{"formula": "MgB2GeN4", "sg": "I-42m", "case": "at 8 GPa", "xc": "HSE06 hybrid DFT", "theoretical band gap Eg [eV]": 4.51}
{"formula": "RbCl3", "sg": "R-3m", "case": "on the lattice of KCl3", "xc": "HSE06 hybrid DFT", "theoretical band gap Eg [eV]": 4.08}
{"formula": "HgZn4SSe4", "sg": "R3m", "case": "-1% biaxial strain in the (10-10) plane", "xc": "CAM-B3LYP", "theoretical band gap Eg [eV]": 3.67}
{"formula": "CuGa3P2S2", "sg": "P-4m2", "xc": "r2SCAN meta-GGA", "theoretical band gap Eg [eV]": 1.07}
{"formula": "In3Te4", "sg": "R-3m", "case": "uniaxial [1-100] strain of +1.5%", "xc": "HISS+SOC", "theoretical band gap Eg [eV]": 0.00}
{"formula": "GaCuO2", "sg": "C2/m", "xc": "SCAN+rVV10", "theoretical band gap Eg [eV]": 1.26, "expt.": "GaCuO2 (phase not stated): optical gap = 3.6 eV (direct absorption edge, at F and L points)"}
{"formula": "Ti2Cu2InGa", "sg": "P-6m2", "case": "with the lattice vectors of Ti2Pd2InGa", "xc": "HSE06 hybrid DFT", "theoretical band gap Eg [eV]": 0.00}
{"formula": "HfFeNiSi2", "sg": "I-4m2", "case": "uniaxial [001] strain of -2.4%", "xc": "MS-B86bl", "theoretical band gap Eg [eV]": 0.00}
{"formula": "SnGe7C2", "sg": "I-4m2", "case": "biaxial ε∥ = +1%, (100) plane", "xc": "HSE06 hybrid DFT", "theoretical band gap Eg [eV]": 0.00}
{"formula": "Gd6As2PSb3", "sg": "C2/m", "xc": "HSE12", "theoretical band gap Eg [eV]": 0.00}
{"formula": "BaCaS2", "sg": "R-3m", "case": "biaxial ε∥ = -0.8%, (0001) plane", "xc": "HSE06 hybrid DFT", "theoretical band gap Eg [eV]": 3.06}
{"formula": "Rb2HfFBr5", "sg": "I4mm", "xc": "HSE06 hybrid DFT", "theoretical band gap Eg [eV]": 4.33}
{"formula": "La4CSeS2", "sg": "P2/m", "xc": "HSE06 hybrid DFT", "theoretical band gap Eg [eV]": 0.00}
{"formula": "Li3H3I2ClBr3", "sg": "Cm", "case": "biaxially strained by +1% in the (001) plane, cell otherwise fixed", "xc": "r2SCAN meta-GGA", "theoretical band gap Eg [eV]": 4.43}
{"formula": "Dy2Ni2Te", "sg": "P-6m2", "xc": "r2SCAN meta-GGA", "theoretical band gap Eg [eV]": 0.00}
{"formula": "ZrNb2Si2", "sg": "P4/mbm", "xc": "WC", "theoretical band gap Eg [eV]": 0.00}